Computed values

(11-20)-oriented InAl4P4As surface (R3m), slab thickness = 4.0 Å; DFT-PBEsol; VBM depth below vacuum: 5.85 eV
(010)-oriented ZrTi2GeO8 surface (Cmm2), slab thickness = 9.9 Å; DFT-r2SCAN; VBM depth below vacuum: 7.34 eV